DFT results

crystal & system & theory & remark & result \\
\hline
gaseous TaMeCl & name: chloro(methyl)tantalum & ωB97M-V//ωB97X-D3(BJ) & a ground state's spin is unsure & Ta 5d character of the orbital vacated on vertical ionization 88 %; Ta 6s character of the orbital vacated on vertical ionization 4 %; fraction of the vertically ionized orbital outside the occupied free-atom shells 5 %; r$_{rms}$ of the orbital vacated on vertical ionisation 1.4 Å \\
gaseous TaCl3(OMe) & name: trichloro(methoxo)tantalum & ωB97M-V//ωB97X-D3(BJ) & - & Ta 5d character of the orbital vacated on vertical ionization 65 %; Cl 3p character of the orbital vacated on vertical ionization 19 %; Ta 6s character of the orbital vacated on vertical ionization 8 %; fraction of the vertically ionized orbital outside the occupied free-atom shells 6 %; r$_{rms}$ of the orbital vacated on vertical ionisation 1.6 Å \\